First-principles data

HSE06 hybrid DFT predicts that a complex of a Be-on-Si substitution and an Al-on-Si substitution in 4H-silicon carbide (4H polytype, charge 0, spin 1/2, on the hexagonal site of Si and the quasi-cubic site of Si, about Cs symmetry, nucleus: Si with 4 C at 1.87 to 1.90 Å, 1.87 Å from the atom with the most spin, mean of 2 alike, the lower in isotropic coupling's size of 2 such) (remark: the ground state is unsure; may be spin-contaminated; the isotropic part lacks core polarization) has a smallest-magnitude principal value of the ²⁹Si hyperfine tensor of 15.1 MHz, a ²⁹Si hyperfine parameter A$_{2}$ (principal values ordered by magnitude) of 19.1 MHz and a largest-magnitude principal value of the ²⁹Si hyperfine tensor of 20.7 MHz.
HSE06 hybrid DFT gives a complex of Te at a substitutional site and Al at a substitutional site in c-silicon (charge 0, spin 1/2, about C3v symmetry, nucleus: Si with 4 Si at 2.36 Å, 4.26 Å from the atom with the most spin, mean of 3 alike) (remark: the cell is far too small for this state; rough, as it's sensitive to the k-mesh; the isotropic part lacks core polarization) a smallest-magnitude principal value of the ²⁹Si hyperfine tensor of -13.1 MHz, a ²⁹Si hyperfine parameter A$_{2}$ (principal values ordered by magnitude) of -13.3 MHz and a largest-magnitude principal value of the ²⁹Si hyperfine tensor of -13.4 MHz.